crystal	case	functional	remark	out-of-plane polar off-centering of cations relative to anions in cation plane 1 [Å]	out-of-plane polar off-centering of cations relative to anions in cation plane 2 [Å]	out-of-plane polar off-centering of cations relative to anions in cation plane 3 [Å]	out-of-plane polar off-centering of cations relative to anions in cation plane 4 [Å]	out-of-plane polar off-centering of cations relative to anions in cation plane 5 [Å]	out-of-plane polar off-centering of cations relative to anions in cation plane 6 [Å]
hexagonal wurtzite Ga0.67Sc0.33N(0001) slab between the C-terminated (111) surfaces of two TiC electrodes shorted together	N = 8 cation planes, ordered alloy, minority cation in zigzag chains, rock-salt TiC strained to the film, single domain, planes counted from the interface the polarization is directed away from	r²SCAN+rVV10	not checked against measurements; the electrode is strained by up to 6.3%; an electrode reconstructed; an interface reacted	0.99	0.59	0.60	0.58	0.58	0.59
(001)-oriented ferroelectric PbTiO3 film (P4mm) sandwiched between short-circuited nickel-terminated NiAl(001) electrodes	16 cation planes thick, ending in TiO2 below and PbO above, CsCl-type NiAl strained to fit the film, abrupt single-domain model, polarized away from the top interface, planes counted from the interface that the polarization points away from	r²SCAN+rVV10	not checked against measurements	0.37	0.16	0.30	0.21	0.28	0.22
orthorhombic (Pca2_1) Hf0.5Zr0.5O2(111) ferroelectric capacitor with Ru(0001) electrodes at zero bias	6 cation planes thick, ordered alloy, hcp Ru strained to fit the film, abrupt single-domain model, polarization counted from cubic fluorite, with Ta in place of the metal of the electrode's first plane at its top interface, polarized toward the top interface, planes counted from the interface that the polarization points away from	r²SCAN+rVV10	not checked against measurements; the film became distorted at an interface	0.12	0.15	0.14	0.14	0.14	0.08
a shorted capacitor of wurtzite Al0.67Sc0.33N (0001) between Pt(111) electrodes	8 cation planes thick, ordered alloy with zigzag chains of the rarer cation, fcc Pt strained to fit the film, abrupt single-domain model, polarized from bottom to top, with one added H atom in the bottom electrode, one per 55 Å², neutral cell, planes counted from the interface that the polarization points away from	r²SCAN+rVV10	not checked against measurements	0.44	0.51	0.52	0.51	0.51	0.51